First-principles data

Br3 Sn1 Tl1 [#161], Hg substitutional on Tl, 1 in 6
functional: RS-DDH
remark: doubtful
net magnetic moment of the simulation cell (spin only): 0.500 μ_B
largest atomic spin magnetic moment: 0.057 μ_B

Sr3Mn2O7 [I4/mmm], neutral O vacancy (site 3 of 3), 48-atom cell
functional: BEEF-vdW
remark: not the ground state
net magnetic moment of the simulation cell (spin only): 26 μ_B
largest atomic spin magnetic moment: 3.082 μ_B

PtS [P42/m], Co substituting for Pt (site 3 of 3), 6.25% Co
functional: r²SCAN+rVV10
net magnetic moment of the simulation cell (spin only): 1 μ_B
largest atomic spin magnetic moment: 1.107 μ_B

Al1 In6 N8 Sc1 [#12], neutral vacancy on the In sublattice (site 2 of 3), 32-atom cell
functional: PBEsol
remark: doubtful: the moment doesn't fit the electron count, so bands are partly filled on this k-mesh
net magnetic moment of the simulation cell (spin only): 2.227 μ_B
largest atomic spin magnetic moment: 0.275 μ_B

Fr1 Rb3 Te2 [#115], I substitutional on Te, 1 in 8
functional: TASK
remark: doubtful
net magnetic moment of the simulation cell (spin only): 0.996 μ_B

W4MoO12 [I4/mmm], neutral O interstitial, 34-atom cell
functional: r²SCAN+D3(BJ)
remark: doubtful
net magnetic moment of the simulation cell (spin only): 3 μ_B

cubic inverse perovskite Ca3GeO, W substitutional on Ca, 1 in 24
functional: mBEEF
remark: doubtful: the moment doesn't fit the electron count, so bands are partly filled on this k-mesh
net magnetic moment of the simulation cell (spin only): 3 μ_B
largest atomic spin magnetic moment: 2.169 μ_B

Cr3 Ga1 Mg2 S8 [#166], neutral vacancy on the Mg sublattice, 28-atom cell
functional: r²SCAN+rVV10
remark: not the ground state
net magnetic moment of the simulation cell (spin only): 16 μ_B
largest atomic spin magnetic moment: 2.862 μ_B

Cr1 Li1 O7 P2 [#4], neutral vacancy on the O sublattice (site 1 of 7), 44-atom cell
functional: PBEsol
net magnetic moment of the simulation cell (spin only): 12 μ_B
largest atomic spin magnetic moment: 2.556 μ_B

Ba2MgO3 [C2/c], As substituting for O (site 1 of 4), 1 in 12
functional: PBEsol
remark: doubtful
net magnetic moment of the simulation cell (spin only): 0.500 μ_B
largest atomic spin magnetic moment: 0.195 μ_B

Ag1 Ga2 Na1 S4 [#82], neutral vacancy on the Ga sublattice (site 1 of 2), 32-atom cell
functional: LDA
net magnetic moment of the simulation cell (spin only): 2.994 μ_B
largest atomic spin magnetic moment: 0.265 μ_B

Al1 B1 Ga2 N4 [#111], neutral vacancy on the N sublattice, 32-atom cell
functional: r²SCAN
net magnetic moment of the simulation cell (spin only): 1 μ_B
largest atomic spin magnetic moment: 0.170 μ_B